Computed values

Si: silicon with 2 B, 1 F and 1 H added, and 1 Si removed, in charge state −1, structure 9a4e2a; r²SCAN; E − E_initial -0.29 eV